DFT results

a mean-field microkinetic model on r2SCAN+rVV10//rev-vdW-DF2 (worse than guessing on published processes) gives thermal atomic layer deposition of Rh on Rh(111) from RhCl3 and SiH4, with RhCl3 dosed first (doses: 10 Pa for 2 s then 100 Pa for 10 s, with 5 s purges) (remark: this model missed its lab check; some by-products' volatility is assumed; the slab's lower magnetic state isn't used; no growth of Rh, with solid Rh3Si4 favoured; that may be false, as this functional puts deposition too far uphill) a net growth per cycle (GPC) of Rh at 100 °C of 0.00 atoms/nm².